Computed values

1. gas-phase negative ion formation via e⁻ + SiHF2Cl → SiHF2⁻ + Cl: r2SCAN-D4//ωB97X-D3(BJ) (remark: not checked against measurements) thermodynamic threshold energy at 0 K 3.39 eV
2. O interstitial near the amorphous HfO2/amorphous InGaZn4O7 interface, 1.9 Å into the amorphous HfO2 from interface 1, bonded to 2 Hf + 1 O at charge +2, bonded to 4 Hf at charge -2: HSE06 (remark: one site in one model; this method missed its lab check) effective electron correlation energy, U_eff, of the defect in charge state 0 0.98 eV, effective electron correlation energy, U_eff, of the defect in charge state -1 -0.72 eV
3. reaction [TaF3(OH)2(H2O)] + HF ⇌ [TaF4(OH)(H2O)] + H2O in aqueous solution: ωB97M-V/SMD//B3LYP-D4 with 12 explicit outer waters (remark: not checked against measurements, and ωB97M-V/SMD's mean absolute error on binding constants is 1.8 log units) decadic logarithm of Keq at 25 °C 4.7, standard Gibbs free energy of reaction at 25 °C -27.0 kJ/mol
4. Zn + Se system (two neutral atoms in free space), lowest electronic state found, relative to the separate atoms: scalar-relativistic PBE0 (remark: not checked against measurements) interaction energy ΔE_int at 0.6 Å 898.5 eV, interaction energy ΔE_int at 0.7 Å 527.4 eV, interaction energy ΔE_int at 0.8 Å 297.3 eV, interaction energy ΔE_int at 0.9 Å 171.3 eV, interaction energy ΔE_int at 1 Å 102.6 eV, interaction energy ΔE_int at 1.1 Å 63.18 eV
5. the reaction Ir(acac)3(g) + 3/2 SiH(CH3)3(g) → Ir(s) + 3/2 SiH3OC(CH3)(CHC(CH3)(O))(g) + 3/2 Hacac(g) + 9/4 C2H4(g), Hacac: acetylacetone (enol), acac: acetylacetonate: ωB97M-V with measured sublimation enthalpies (remark: this method missed its lab check) 298 K reaction enthalpy 2.70 eV
6. hydroxylated monoclinic ZrO2(-111) facet bearing 4.5 bridging OH groups per square nanometer, reaction SiMe3(NMe2) → SiMe3* + NMe2* (SiMe3(NMe2) = (dimethylamino)trimethylsilane), 1.33 nm² cell: r2SCAN+rVV10 (remark: the saddle may be that of another motion) Bader atomic charge of the Zr atom taking part in the reaction, at the transition state 2.68 e, Bader atomic charge of the O atom taking part in the reaction, at the transition state -1.37 e, Bader atomic charge of the Si atom taking part in the reaction, at the transition state 2.99 e, Bader atomic charge of the N atom taking part in the reaction, at the transition state -1.32 e
7. Si2H6 adsorbate on the clean (111) surface of rhodium, coverage 1.01 per nm², reacted: split into Si2H2 (on Rh) and 4 × H (on Rh), 4 Si-H bonds opened: RPBE shortest bond from adsorbate Si to surface Rh 2.28 Å
8. porous organosilicate glass (SiCOH) with two methyl groups to three Si (modelled as Si27C18O45H54), one Ar atom, at one cell's bottleneck, centred 2.94 Å from the nearest atom of the undisturbed glass, closest contact Ar to H 2.98 Å, at the transition state: r2SCAN+rVV10 (remark: the glass is a bond-switching model) Ar Bader charge 0.00 e, max. atomic displ. (host atoms) 0.10 Å, glass-network distortion energy ΔE_dist 0.00 eV
9. amorphous Ga-Zn oxide (Ga:Zn = 2:1), Ga atom (neighbours O at 1.81, 1.82 and 2.00 Å; nearest metal Ga at 2.65 Å; 2.53 Å from the defect) with the most spin in its sphere at an O vacancy holding one H (charge 0; as H on metal; the missing O was bonded to 2 Ga and 2 Zn; nearest metals Zn at 1.7 Å, Ga at 2.1 Å, Zn at 2.4 Å, Ga at 2.5 Å and Ga at 3.5 Å): r2SCAN (remark: not checked against measurements; a learned potential made the glass; this method's Ga and In couplings were 30 to 70% too small in two measured radicals; the isotropic part lacks core polarization; this form is never the stable one in HSE06) ⁶⁹Ga isotropic HFC constant 1597 MHz, ⁶⁹Ga hyperfine tensor eigenvalue closest to zero 1534 MHz, principal ⁶⁹Ga hyperfine coupling constant of intermediate magnitude 1541 MHz, ⁶⁹Ga hyperfine principal value (largest in magnitude) 1715 MHz
10. amorphous oxide of Ga and Zn in the atomic ratio 5:1, Zn atom (neighbours O at 1.90, 1.96, 1.98 and 2.06 Å; nearest metal Zn at 3.00 Å; 2.45 Å from the defect) at an O vacancy holding two H (charge +1; as unbonded H and H on metal; the missing O was bonded to 3 Ga; nearest metals Ga at 1.7 Å, Ga at 2.1 Å, Ga at 2.5 Å, Ga at 3.0 Å and Ga at 3.4 Å): r2SCAN (remark: a learned potential made the glass; the isotropic part lacks core polarization; this form is never the stable one in HSE06) Fermi contact term a_iso for ⁶⁷Zn -16.1 MHz, principal ⁶⁷Zn hyperfine coupling constant of smallest magnitude -14.9 MHz, zinc-67 principal hyperfine parameter A of intermediate magnitude -16.3 MHz, ⁶⁷Zn hyperfine tensor eigenvalue of greatest magnitude -17.1 MHz
11. Ti5Si3 [P6_3/mcm, #193], cobalt diffusion by exchange with a vacancy, on Ti's site, paired with a vacancy of Ti, rich limits set by the pure elements or spontaneous vacancies, ignoring other compounds: PBEsol on r2SCAN geometries (remark: the same calculation in r2SCAN missed its lab check; diffusion in real samples may be far faster) diffusion activation energy at the equilibrium vacancy concentration under Ti-rich conditions 5.54 eV, diffusion activation energy at the equilibrium vacancy concentration under Si-rich conditions 4.20 eV
12. Ru(C2H4NO2)(H2O)4²⁺ (aq), octahedral, doublet, ligand bound by 1 O on N and 1 carbonyl O, protonated at amide N; ligand, in any protonation state: acetohydroxamate: ωB97M-V/SMD//B3LYP-D4 with no outer waters HOMO level -9.401 eV, lowest unoccupied molecular orbital (LUMO) energy (state may be diffuse) -1.149 eV, implicit-solvent free energy of solvation -872.2 kJ/mol, μ (center-of-mass origin) 6.04 D
13. CN adsorbate on the clean (111) surface of copper, coverage 1.14 per nm², intact: r2SCAN+rVV10 shortest bond from adsorbate C to surface Cu 2.03 Å, largest change in carbon-nitrogen bond length on adsorption 0.013 Å
14. low-density a-InGaZnO4 (ρ = 5.24 g/cm³), O atom (bonded to 2 Ga and 1 Zn at 1.83 to 1.89 Å), defect-free, quenched sample 4: r2SCAN (remark: such values missed their lab check; a learned potential made the glass) ¹⁷O C_Q 4.68 MHz, EFG asymmetry parameter η 0.28
15. amorphous mixed oxide of indium, gallium and zinc in the atomic proportions 2:1:2, In atom (neighbours O at 2.08, 2.09, 2.13, 2.27 and 2.33 Å; nearest metal Zn at 2.93 Å; 2.43 Å from the defect) at an O vacancy (charge +1; the missing O was bonded to 3 In and 1 Ga; nearest metals Ga at 1.8 Å, In at 2.4 Å, In at 2.4 Å, In at 2.5 Å and Ga at 3.6 Å): r2SCAN (remark: a learned potential made the glass; this form is never the stable one in HSE06) s contribution to the local spin moment in the PAW sphere 0.001 electrons, p-electron spin moment of the atom within its PAW sphere 0.002 electrons, local d spin magnetization in the PAW sphere 0.003 electrons
16. Ti + Sb system (two neutral atoms in free space), lowest electronic state found: scalar-relativistic r2SCAN HOMO level at 0.6 Å separation -3.44 eV, HOMO level at 0.7 Å separation -3.57 eV, HOMO level at 0.8 Å separation -3.95 eV, HOMO level at 0.9 Å separation -3.91 eV, HOMO level at 1 Å separation -4.74 eV, HOMO level at 1.1 Å separation -3.60 eV
17. amorphous SiO2 with 4.1 OH per nm², reaction hexyne → C6H10(HO)* (in which the surface's Si-O bond parts, with what it took from the surface in brackets; hexyne = 3-hexyne), 1.45 nm² cell: ωB97M-V//r2SCAN+rVV10 (remark: r2SCAN+rVV10 missed its lab check on barriers; one patch of a glass that a learned potential made; the slab has a lower form) Ea from the adsorbed state 2.18 eV, transition-state energy relative to the separated reactants 1.32 eV
18. gaseous LaO, name: lanthanum monoxide: PBE0-D3(BJ)//ωB97X-D3(BJ) (remark: not checked against measurements; the ion may have a lower form) adiabatic EA 0.89 eV, anion VDE 0.99 eV
19. amorphous mixed oxide of indium, gallium and zinc in the atomic proportions 1:2:1, In atom (bonded to 6 O; 3.34 Å from the defect) at interstitial H (charge -1; as H on metal; nearest metals Zn at 1.5 Å, Ga at 2.1 Å, In at 3.3 Å, Zn at 3.4 Å and Ga at 3.5 Å): LAK on r2SCAN geometries (remark: such values missed their lab check, which had only other elements; a learned potential made the glass; usually not the lowest form at this charge; includes a lasting rearrangement of the glass) indium-115 quadrupolar coupling C_Q 176 MHz
20. perovskite-type CaTiO3, (001) film clamped to the lattice of SrRuO3, space group Pmn21: r2SCAN+rVV10 (remark: not checked against measurements) O contribution to the valence band maximum 0.96, Ti contribution to the conduction band minimum 0.90, O contribution to the conduction band minimum 0.08
21. InCl3 adsorbed on bare Co(0001), coverage 1.19 per nm², intact: r2SCAN+rVV10 (remark: at best metastable, as a reacted form is lower in r2SCAN+rVV10) Bader charge on the adsorbate (net, positive for electron loss) -0.62 e, adsorbate-induced work-function shift, Δφ 0.17 eV, size of the Hirshfeld-partitioned spin moment on the adsorbed species 0.05 μB
22. ligand dissociation Rh(CH3C(O)CC(CH3)O)* → Rh* + CH3C(O)CC(CH3)O* on the mixed Al/Rh-terminated (110) face of RhAl: rev-vdW-DF2 (remark: this method missed its lab check) Ea from the adsorbed reactant 0.19 eV
23. dissociation of adsorbed Ta(NH)Cl to adsorbed TaCl and NH on N-terminated ε-TaN(10-11): r2SCAN+rVV10//rev-vdW-DF2 (remark: the same calculation in rev-vdW-DF2 missed its lab check; the saddle has no imaginary mode on a rigid slab) Ea from the adsorbed reactant 0.88 eV
24. the gas-phase dissociative electron attachment e⁻ + Si(GeH3)F3 → Si(GeH3)F2⁻ + F: CCSD(T)//ωB97X-D3(BJ) (remark: not checked against measurements) thermodynamic threshold energy at 0 K 4.77 eV